Calculated properties

the study of a defect (r2SCAN+rVV10, against HSE06's band edges) run on CdSnAsP [I212121], interstitial Co finished: formation energy of the defect with the Fermi level at mid-gap, under growth conditions that favour it = 2.58 eV, midgap interstitial formation energy E_form relative to the elemental phase = 1.43 eV
the study of a defect (r2SCAN, against HSE06's band edges) run on rhombohedral AlBiO3, nickel interstitial finished: formation energy of the defect with the Fermi level at mid-gap, under growth conditions that favour it = 1.80 eV, midgap interstitial formation energy E_form relative to the elemental phase = 1.61 eV
the study of a defect (r2SCAN, against HSE06's band edges) run on Mg2O3Sr [Immm, No. 71], zinc interstitial finished: formation energy of the defect with the Fermi level at mid-gap, under growth conditions that favour it = 4.02 eV, midgap interstitial formation energy E_form relative to the elemental phase = 3.99 eV
the study of a defect (r2SCAN, against HSE06's band edges, with one trapped carrier's self-interaction removed) run on wurtzite-derived orthorhombic N2SnZn [Pna21, No. 33], substitutional sodium impurity at the zinc site finished: formation energy of the defect with the Fermi level at mid-gap, under growth conditions that favour it = 3.23 eV, defect formation energy E_f (most stable site, E_F at mid-gap, growth conditions favoring the defect) = 3.23 eV